{"formula": "interstitial C defect in the near-interface region of a SiO2/4H-SiC(1-100) stack", "case": "0.1 Å into the amorphous SiO2 from interface 1, bonded to 1 C + 1 O + 1 Si at charge +2, bonded to 1 C + 3 Si at charge -2", "xc": "DFT-HSE06", "remark": "one site in one model; one charge is only metastable; this method missed its lab check", "thermodynamic charge-state transition energy (-1/-2) measured from the valence band top of 4H-SiC [eV]": 3.43, "depth of the -1/-2 charge transition level below the conduction band edge of 4H-SiC [eV]": -0.30, "thermodynamic transition level ε(-1/-2) relative to the valence band maximum of amorphous SiO2 [eV]": 5.58, "trap level (-1/-2) below E_C of a-SiO2 [eV]": 1.89}